First-principles data

Compound  System  Functional  Intrinsic atomic orbital partial charge on tellurium [e]  Total IAO charge on coordinated H3SiO4 [e]  Mean IAO charge of the hydroxo ligands [e]  Intrinsic atomic orbital (IAO) charge of the most positive hydrogen [e]
uncharged aqueous species [Te(H3SiO4)(OH)3]  seesaw, singlet, ligand bound by 1 O, protonated at O ×3; ligand, in any protonation state: silicate  ωB97M-V/SMD//B3LYP-D4 with no outer waters  2.12  -0.63  -0.50  0.428